surface reaction cyclo[CH(CH3)CH2N(CH3)2SiO](ads) → SiOCH(CH2N(CH3)2)(CH3)(ads) on Ni(111) by r²SCAN+rVV10//rev-vdW-DF2 (remark: not checked against measurements) → reaction energy for separately adsorbed reactants and products 0.07 eV
regular Si-O bond near the interface of HfO2/nitrided SiO2 on Si(001), 1.4 Å into the amorphous SiO2 from interface 2, the first interface of SiO2 with HfO2, total charge 0, reaction: Si-O + H2O → Si-OH + H-O by HISS (remark: one path at one site in one model; the reactants have a lower arrangement; not checked against measurements) → initial-state energy relative to the isolated neutral site and gas-phase H2O -0.10 eV
H-terminated Ge(110) (one H per surface Ge atom), etch step (*Ge)(*GeH)2GeH + HF(g) + H2O(g) → (*GeH)2GeHF + *GeH + H2O(g) (HF breaking the Ge-Ge back bond, with H2O as the proton's relay), computational cell spanning 1.36 nm² in the surface plane by rev-vdW-DF2//r²SCAN+rVV10 (remark: r2SCAN+rVV10 missed its lab check on barriers) → activation energy E_a with respect to the adsorbed reactant state 1.49 eV, saddle-point energy relative to the separated-reactant asymptote 0.83 eV, reverse activation barrier with respect to the adsorbed final state 0.71 eV, effective activation energy E_a,eff (largest rise from any state to any subsequent state, desorption included) 1.49 eV
alpha-cristobalite SiO2 (101) surface carrying 4.9 × 10¹⁴ single silanols/cm², band of the symmetric C-H stretch of CH3 bonded to Si (3 modes per cell) at the reacting site before the step O-SiMe3* + ZrCp(NMe2)3 → O-Zr(C5H5)(NMe2)2* + SiMe3(NMe2) (earlier: SiMe3(NMe2) binds at O-H and loses NMe2 as HNMe2), cell covering 1.6 square nanometres by rev-vdW-DF2 (remark: not checked against measurements) → integrated IR absorption intensity per cell, polarised along the surface normal 2.5 km/mol
am-Ga2O3, O atom (bonded to 3 Ga; 3.33 Å from the defect) at an O vacancy (charge +2; the missing O was bonded to 3 Ga; nearest metals Ga at 1.6 Å, Ga at 2.1 Å, Ga at 2.2 Å, Ga at 3.1 Å and Ga at 3.3 Å) by HSE06 on r²SCAN geometries (remark: such values missed their lab check; a learned potential made the glass; includes a lasting rearrangement of the glass) → NQCC C_Q for ¹⁷O 6.31 MHz
wurtzite ZnO (P63mc), Ir on Zn's site, charge +2, spin 1/2, about Cs symmetry, nucleus: O with 3 Zn at 2.01 to 2.03 Å and 1 Ir at 2.07 Å, 2.07 Å from the atom with the most spin by DFT-HSE06 (remark: sensitive to the k-mesh; rough, as it's sensitive to the k-mesh) → ¹⁷O HFC principal value A_ii (lowest in magnitude) -0.05 MHz, intermediate-magnitude principal value of the ¹⁷O hyperfine tensor 1.44 MHz, ¹⁷O A-tensor eigenvalue of largest magnitude -4.97 MHz, core-polarization contribution to the ¹⁷O isotropic hyperfine coupling constant 0.79 MHz
Be-doped GaSb (F-43m, 6.25% of Ga sites substituted, 1.1×10²¹ cm⁻³), non-SOC calculation, ordered array of charge-neutral dopants, undoped r2SCAN+rVV10 cell parameters by TASK on r²SCAN geometries (remark: not checked against measurements) → energy of the VBM above the Fermi level for the undoped host at the same hole concentration, assuming rigid bands 0.415 eV, rigid-band density of states at the Fermi level of the undoped host at the same hole concentration 4.5e+21 per eV per cm³
excess Ta atom in non-crystalline Si3N4, defect charge +3, E_F at mid-gap, mean over cells (lowest-energy site in each) by HSE06 on r²SCAN geometries (remark: not checked against measurements; a learned potential made the glass; the guest binds to a flaw of the glass in some cells) → dissolution energy with respect to a free Ta atom -4.86 eV